Simulation summary

Formula & Symmetry & Theory & Bulk modulus [GPa] \\
\hline
AcSb & Fm-3m & DFT (r2SCAN) & 51 \\